disordered RuO2 on Ru(0001) with an OH density of 3.8 nm⁻² (ruthenium native-oxide model), reaction [C5H7O2]* + Ru(tmm)(CO)3 → [C5H7O2]Ru(tmm)(CO)2* + CO (Ru(tmm)(CO)3 = tricarbonyl(trimethylenemethane)ruthenium) at a full inhibitor layer of acetylacetone (enol) (bound by Hacac + OH* → C5H7O2* + H2O; 2.5 per nm²), less one molecule per cell,, in-plane cell area 1.57 nm², pressure of the gas 10 Pa by transition-state theory on r²SCAN+rVV10 (remark: not checked against measurements; a structure isn't fully relaxed; an upper limit; from a constrained structure, not a true saddle; one patch of a glass that a learned potential made; the true top may be higher; with estimated vibrations) => log10 A (s⁻¹), reaction from the adsorbed state, 250 °C 12.4, log10 of the surface reaction rate constant relative to the adsorbed state, k in s⁻¹, T = 250 °C -15.5
a-HfO2 (6.7 OH/nm²), reaction Ge2H6 → GeH2(GeH3)* + H*, in-plane cell area 1.19 nm², pressure of the gas 10 Pa by transition-state theory on r²SCAN+rVV10 (remark: this method missed its lab check on sticking probabilities; one patch of a glass that a learned potential made; other bonds change too; with estimated vibrations) => log10 A (s⁻¹), reaction from the adsorbed state, 250 °C 11.6, log10 of the surface reaction rate constant relative to the adsorbed state, k in s⁻¹, T = 250 °C -1.8
amorphous MoO3 with 4.1 OH per nm² (a model of molybdenum's native oxide), carrying the product of Mo(cht)(CO)3 → Mo(cht)(CO)2* + CO, reaction Mo(cht)(CO)2* + H2 → MoH(cht)(CO)2* + H* (with that H on an atom that held the fragment), in-plane cell area 1.46 nm², pressure of the gas 10 Pa by transition-state theory on r²SCAN+rVV10 (remark: not checked against measurements; a higher saddle may lie on the way; a lower path may exist; a spin crossing wasn't calculated; one patch of a glass that a learned potential made; the adsorbed and transition states count from slightly different forms of the surface; the precursor's own reaction is doubtful; the reference surface relaxed to a lower form; the surface rearranged as it relaxed; with estimated vibrations) => log10 A (s⁻¹), reaction from the adsorbed state, 250 °C 11.8, log10 of the surface reaction rate constant relative to the adsorbed state, k in s⁻¹, T = 250 °C -6.6
pristine W(110), reaction Ta(NtBu)(NMe2)3 → Ta(NtBu)(NMe2)2* + NMe2* (Ta(NtBu)(NMe2)3 = (tert-butylimido)tris(dimethylamido)tantalum) at a full inhibitor layer of aniline (bound by aniline → C6H6N* + ½ H2; 2.7 per nm²), less one molecule per cell,, in-plane cell area 1.48 nm², pressure of the gas 10 Pa by transition-state theory on r²SCAN+rVV10 (remark: not checked against measurements; its electronic state is in doubt; with estimated vibrations) => log10 A (s⁻¹), reaction from the adsorbed state, 250 °C 9.1, log10 of the surface reaction rate constant relative to the adsorbed state, k in s⁻¹, T = 250 °C 1.1
pristine Cu(111), reaction [C7H7N]H* + Ru(EtCp)2 → [C7H7N]Ru(EtCp)* + EtCpH (Ru(EtCp)2 = bis(ethylcyclopentadienyl)ruthenium) at a full inhibitor layer of p-toluidine (bound by toluidine → C7H8N* + ½ H2; 4.0 per nm²), less one molecule per cell,, in-plane cell area 1.48 nm², pressure of the gas 10 Pa by transition-state theory on r²SCAN+rVV10 (remark: not checked against measurements; a lower path may exist; a spectator ligand has slipped on or left its metal; with estimated vibrations) => log10 A (s⁻¹), reaction from the adsorbed state, 250 °C 13.9, log10 of the surface reaction rate constant relative to the adsorbed state, k in s⁻¹, T = 250 °C -8.3
amorphous WO3 with 4.1 OH per nm² (a model of tungsten's native oxide), reaction O-H* + MoCl5 → O-MoCl4* + HCl at a full inhibitor layer of acetic acid (bound by AcOH + OH* → C2H3O2* + H2O; 3.4 per nm²), less one molecule per cell,, 1.46 nm² cell, gas at 10 Pa by transition-state theory on r²SCAN+rVV10 (remark: not checked against measurements; an unconfirmed saddle; may be too low, as electrons probably enter the slab's coarsely sampled conduction band; one patch of a glass that a learned potential made; with estimated vibrations) => log10 A (s⁻¹), reaction from the adsorbed state, 400 °C 13.2, log10 of the surface reaction rate constant relative to the adsorbed state, k in s⁻¹, T = 400 °C 2.4
bare cubic TaN(100), distorted, reaction Ru(chd)(CO)3 → Ru(chd)(CO)2* + CO* (Ru(chd)(CO)3 = tricarbonyl(1,3-cyclohexadiene)ruthenium), 1.54 nm² cell, gas at 10 Pa by transition-state theory on r²SCAN+rVV10 (remark: this method missed its lab check on sticking probabilities; a structure isn't fully relaxed; the ideal slab's distortion is peculiar to this cell; the saddle may be that of another motion) => log10 A (s⁻¹), reaction from the adsorbed state, 250 °C 13.4, log10 of the surface reaction rate constant relative to the adsorbed state, k in s⁻¹, T = 250 °C 6.7
bare TiN(100), reaction [C6H5O3P]H* + Ru(EtCp)2 → [C6H5O3P]Ru(EtCp)* + EtCpH (Ru(EtCp)2 = bis(ethylcyclopentadienyl)ruthenium) at a full inhibitor layer of phenylphosphonic acid (bound by PhPO3H2 → PC6H6O3* + ½ H2; 4.5 per nm²), 1.78 nm² cell, gas at 10 Pa by transition-state theory on r²SCAN+rVV10 (remark: not checked against measurements; from a constrained structure, not a true saddle; its electronic state is in doubt; with estimated vibrations) => log10 A (s⁻¹), reaction from the adsorbed state, 250 °C 13.5, log10 of the surface reaction rate constant relative to the adsorbed state, k in s⁻¹, T = 250 °C -53.8
a-Si3N4 with 4.3 NH2/nm² and 4.3 NH/nm², reaction NH2* + APTES → C9H22NO3Si* + NH3 (APTES = (3-aminopropyl)triethoxysilane), in-plane cell area 1.16 nm², pressure of the gas 10 Pa by transition-state theory on r²SCAN+rVV10 (remark: this method missed its lab check on sticking probabilities; a higher saddle may lie on the way; crowded by its periodic images; its edge-sharing tetrahedra may be unusually reactive; one patch of a glass that a learned potential made; the slab has a lower form) => log10 A (s⁻¹), reaction from the adsorbed state, 250 °C 12.6, log10 of the surface reaction rate constant relative to the adsorbed state, k in s⁻¹, T = 250 °C -3.6
pristine Mo(110), reaction Mo(CO)6 → Mo(CO)5* + CO* at a full inhibitor layer of C6H6 (bound by C6H6 → C6H5* + ½ H2; 2.6 per nm²), in-plane cell area 1.54 nm², pressure of the gas 10 Pa by transition-state theory on r²SCAN+rVV10 (remark: not checked against measurements; from a constrained structure, not a true saddle; the inhibitors move aside, over an unknown barrier; the rate leaves out the wait in a deeper state, so may be far too fast; the top is only an upper limit; the top may be a constrained point on the way into the layer; with estimated vibrations) => log10 A (s⁻¹), reaction from the adsorbed state, 250 °C 9.4, log10 of the surface reaction rate constant relative to the adsorbed state, k in s⁻¹, T = 250 °C 2.9
pristine Ru(0001), reaction [C2H5O]* + Ru(EtCp)(dmpd) → dmpd* + [C2H5O]Ru(EtCp) (Ru(EtCp)(dmpd) = (2,4-dimethylpentadienyl)(ethylcyclopentadienyl)ruthenium) at a full inhibitor layer of ethanol (bound by EtOH → C2H5O* + ½ H2; 5.7 per nm²), less one molecule per cell,, in-plane cell area 1.57 nm², pressure of the gas 10 Pa by transition-state theory on r²SCAN+rVV10 (remark: not checked against measurements; from a constrained structure, not a true saddle; with estimated vibrations) => log10 A (s⁻¹), reaction from the adsorbed state, 250 °C 14.0, log10 of the surface reaction rate constant relative to the adsorbed state, k in s⁻¹, T = 250 °C -16.0
a-SiO2 (4.1 OH/nm²), reaction [C2H3O2]* + RuCpEt(CO)2 → [C2H3O2]Ru(C5H5)Et(CO)* + CO (RuCpEt(CO)2 = dicarbonyl(cyclopentadienyl)(ethyl)ruthenium) at a full inhibitor layer of acetic acid (bound by AcOH + OH* → C2H3O2* + H2O; 3.4 per nm²), in-plane cell area 1.45 nm², pressure of the gas 10 Pa by transition-state theory on r²SCAN+rVV10 (remark: not checked against measurements; an unconfirmed saddle; one patch of a glass that a learned potential made; the slab has a lower form; with estimated vibrations) => log10 A (s⁻¹), reaction from the adsorbed state, 250 °C 12.8, log10 of the surface reaction rate constant relative to the adsorbed state, k in s⁻¹, T = 250 °C -10.5
2×1 reconstruction of the Si0.5Ge0.5 (100) surface terminated with one hydrogen per dimerized atom, reaction Si3H8 → SiH(SiH3)2* + H* (opening one of the surface's Si-Ge bonds), in-plane cell area 1.22 nm², pressure of the gas 10 Pa by transition-state theory on r²SCAN+rVV10 (remark: this method missed its lab check on sticking probabilities; one random arrangement of the alloy; with estimated vibrations) => log10 A (s⁻¹), reaction from the adsorbed state, 250 °C 13.2, log10 of the surface reaction rate constant relative to the adsorbed state, k in s⁻¹, T = 250 °C -6.4
H–Si(110) (every top-layer Si singly H-terminated), reaction Si-H* + Hf(MeCp)2Me(OMe) → Si-Me* + HfH(MeCp)2(OMe) (Hf(MeCp)2Me(OMe) = methoxo(methyl)bis(methylcyclopentadienyl)hafnium), in-plane cell area 1.25 nm², pressure of the gas 10 Pa by transition-state theory on r²SCAN+rVV10 (remark: this method missed its lab check on sticking probabilities; with estimated vibrations) => log10 A (s⁻¹), reaction from the adsorbed state, 250 °C 11.8, log10 of the surface reaction rate constant relative to the adsorbed state, k in s⁻¹, T = 250 °C -7.6
hydroxylated m-ZrO2(-111) surface (4.5 bridging OH/nm²), reaction O-H* + Ru(EtCp)(dmpd) → O-Ru(dmpd)* + EtCpH (Ru(EtCp)(dmpd) = (2,4-dimethylpentadienyl)(ethylcyclopentadienyl)ruthenium), in-plane cell area 1.33 nm², pressure of the gas 10 Pa by transition-state theory on r²SCAN+rVV10 (remark: this method missed its lab check on sticking probabilities; crowded by its periodic images) => log10 A (s⁻¹), reaction from the adsorbed state, 250 °C 13.1, log10 of the surface reaction rate constant relative to the adsorbed state, k in s⁻¹, T = 250 °C -2.2